Computed values

| crystal | symmetry | system | functional | remark | result |
|---|---|---|---|---|---|
| MnCdSeTe | #160 | under uniaxial strain of -1% in the [0001] direction | PBE+U | not the ground state | net magnetization 1.25 μ_B/atom |
| NbTaK2O6 | #160 | under biaxial strain of +2.25% in the (0001) plane | DFT-PBE | - | theoretical lowest direct band-gap energy E_dir 2.494 eV |